Computed values

compound  symmetry  system  theory  remark  formation energy [eV]
Ga₄Mg₆Ba  P-6m2  neutral Mg vacancy defect (VMg) (11-fold site), 33-site supercell, all Δμ = 0 relative to the elemental phases  HSE06  doubtful: it includes the strain energy of another functional's geometry  1.3
Sc4GaAl3N8  Cm  neutral H interstitial, 32-atom cell, from the pure elements  HSE06  doubtful: it includes the strain energy of another functional's geometry  2.2
TiZr₄C₅  R-3m  neutral Ti-on-Zr antisite (TiZr) (site 1 of 2), 30-site supercell, all Δμ = 0 relative to the elemental phases  MACE-MPA-0 (machine-learned potential)  -  0.5
ZnRh₃Sr₂  R-3m  neutral Rh vacancy defect (VRh), 24-site supercell, all Δμ = 0 relative to the elemental phases  SCAN  doubtful: it includes the strain energy of another functional's geometry  1.0